RPBE//rev-vdW-DF2 gives the reaction CH2C(C)C(CH)CH2* + O* → CH2C(C)C(C)CH2* + OH* on the Ru(10-15) surface an E_act vs. separately adsorbed reactants of 1.55 eV.
rev-vdW-DF2 gives the reaction CH2CH* + O* → C2H2* + OH* on the W(110) surface (remark: this method missed its lab check; a lower path, on which other bonds change too, may exist) an E_act vs. separately adsorbed reactants of 1.37 eV.
rev-vdW-DF2 predicts that the elementary step AlH(CH3)2I* + TaI4* → Al(CH3)2I* + TaHI4* on Al-terminated Al3Ta(110) (remark: this method missed its lab check; close to its periodic image, so may depend on the cell's size; only an estimate, as no saddle converged; further bonds break past the saddle) has an E_act vs. separately adsorbed reactants of 1.25 eV.
rev-vdW-DF2 gives the reaction cyclo[CCCH2CH2CCHCH2CH]* + O* → cyclo[CCCH2CHCCHCH2CH]* + OH* on Ir(111) (remark: this method missed its lab check; the barrier may be too low, as DFT didn't follow the whole path) an E_act vs. separately adsorbed reactants of 1.50 eV.
r²SCAN+rVV10//rev-vdW-DF2 predicts that the reaction RhCl(PF3)2* + H* → Rh(PF3)2* + HCl* on Al/Rh-terminated RhAl(110) (remark: the same calculation in rev-vdW-DF2 missed its lab check; only an estimate, as no saddle converged; the top lies below the separated reactants or products) has an E_act vs. separately adsorbed reactants of 0.64 eV.
RPBE//rev-vdW-DF2 predicts that the surface reaction NH3(ads) + Br(ads) → NH2(ads) + HBr(ads) on Mo/N-terminated β-Mo2N(001) (remark: the program warned about an electronic state) has an E_act vs. separately adsorbed reactants of 2.01 eV.
RPBE//rev-vdW-DF2 gives the surface reaction MoOF4(ads) + SiH3(ads) → MoOF3(ads) + SiH3F(ads) on Mo(110) an E_act vs. separately adsorbed reactants of 0.51 eV.
r²SCAN+rVV10//rev-vdW-DF2 predicts that the reaction CH2C(O)CHNCH2O* + O* → CH2C(O)CHNCHO* + OH* on the Cu(111) surface (remark: the same calculation in rev-vdW-DF2 missed its lab check) has an E_act vs. separately adsorbed reactants of 0.98 eV.
RPBE//rev-vdW-DF2 gives the reaction TiCpCl2* + AlH(CH3)2Cl* → Ti(CH3)CpCl2* + AlH(CH3)Cl* on Al-terminated γ-TiAl(110) (remark: may include the slab's own magnetism; a bond is so stretched that an adsorbate may be little more than its pieces; the barrier may be far too high, as the path may not begin at the reactant's lowest pose; only an estimate, as no saddle converged; further bonds break past the saddle) an E_act vs. separately adsorbed reactants of 1.69 eV.
RPBE//rev-vdW-DF2 gives the step in which adsorbed Al(CH3)2Cl and adsorbed IrCl(CO)3 react to give adsorbed Al(CH3)2Cl2 and adsorbed Ir(CO)3 on Al/Ir-terminated IrAl(110) (remark: only an estimate, as no saddle converged; further bonds break past the saddle) an E_act vs. separately adsorbed reactants of 1.45 eV.
r²SCAN+rVV10//rev-vdW-DF2 gives the reaction Ni(tmeda)Cl* + Al(CH3)3Cl* → Ni(tmeda)(CH3)Cl* + Al(CH3)2Cl* on Al/Ni-terminated NiAl(110) (tmeda: tetramethylethylenediamine) (remark: the same calculation in rev-vdW-DF2 missed its lab check; the barrier may be far too high, as the path may not begin at the reactant's lowest pose; only an estimate, as no saddle converged; further bonds break past the saddle) an E_act vs. separately adsorbed reactants of 2.47 eV.
RPBE//rev-vdW-DF2 gives the reaction of adsorbed Si2H6 with adsorbed Cl to give adsorbed SiH3SiH2 and adsorbed HCl on Rh(111) pre-covered with 4.0 Cl atoms per nm² (1.01 nm² surface supercell) (remark: it may split as it lands; the path may rise further; only an estimate, as no saddle converged; further bonds break past the saddle; the top lies below the separated reactants or products) an E_act vs. separately adsorbed reactants of -0.01 eV.
optB88-vdW//rev-vdW-DF2 gives SiF_ads + H_ads -> HF_ads + Si_ads on NiSi2(111) (Si-terminated) (remark: the same calculation in rev-vdW-DF2 missed its lab check) an E_act vs. separately adsorbed reactants of 1.80 eV.
RPBE//rev-vdW-DF2 gives the reaction Co(tmeda)Cl* + Al(CH3)3Cl* → Co(tmeda)(CH3)Cl* + Al(CH3)2Cl* on Al/Co-terminated CoAl(110) (tmeda: tetramethylethylenediamine) (remark: a lower minimum lies just before the saddle; only an estimate, as no saddle converged) an E_act vs. separately adsorbed reactants of 1.26 eV.
r²SCAN+rVV10//rev-vdW-DF2 predicts that the reaction CH2* + O* → CH* + OH* on the Ni(111) surface (remark: the same calculation in rev-vdW-DF2 missed its lab check) has an E_act vs. separately adsorbed reactants of 1.17 eV.
RPBE//rev-vdW-DF2 gives the reaction TiBr4* + Si* → TiBr3* + SiBr* on Si-terminated C54-TiSi2(111) (remark: the surface itself rearranges; the barrier may be too low, as DFT didn't follow the whole path) an E_act vs. separately adsorbed reactants of 0.23 eV.